Computed values

| compound | space group | case | theory | remark | result |
|---|---|---|---|---|---|
| CoAlCl6 | - | 2D sheet | r2SCAN+rVV10 | - | ionization potential 7.53 eV |
| TaW7 | #200 | - | DFT (r2SCAN) | - | lattice constant a 5.081 Å |
| hexagonal perovskite Ba3LaRu2O9 | - | S substitutional on O (6-fold site), 1 in 18 | DFT (r2SCAN) | - | lattice constant a 6.049 Å; lattice constant c 14.74 Å; mean distance from the doped site to its 2 nearest neighbours 2.390 Å; change in volume per atom 2.505 % |
| (100) Ti5Cu surface | #65 | 4.0 Å film | hybrid DFT (HSE06) | - | work function 3.71 eV |
| CaSn2Se3 | C2/m | (010) surface, 6.3 Å film | DFT-PBEsol | - | surface energy 0.65 J/m2 |
| USi3 | #221 | Hf substitutional on U, 25% Hf | LDA+SOC | - | density of states within about 0.4 eV of the Fermi level 0.699 states/eV per atom |
| InGa6Sb7 | #1 | neutral native Sb interstitial, 28-atom cell, from the pure elements | DFT (r2SCAN) | doubtful | formation energy 3.58 eV |
| SrGa6 | #123 | neutral native Sr interstitial, 28-atom cell | DFT (r2SCAN) | - | largest shift of a host atom 0.266 Å |